DFT results

Formula	Symmetry	Functional	Formation energy per atom [eV per atom]
MnCo3Ni6	P2_1/m	PET-OMat-S (machine-learned potential)	0.0